{"formula": "Al–O bond rupture by aqueous HCl attack on aluminum silicate modeled as the [Al(OH)3–OSi(OH)3]⁻ cluster", "case": "with 3 extra waters treated explicitly, 1 mol L⁻¹ preassembled etchant, metal first coordinates the incoming group", "xc": "ωB97M-V/SMD//B3LYP-D4", "remark": "this method missed its lab check; the change with temperature is unreliable; the metal has fewer neighbors than in many solids, so may react far more easily than its film; the metal may hold too few waters; ωB97M-V's barriers on metals are below measured ones; forms with a further bridge, which can be much lower, were left out", "log10 of the Eyring rate per bond in s⁻¹ (80 °C, 1 mol/L of preassociated etchant)": 5.5}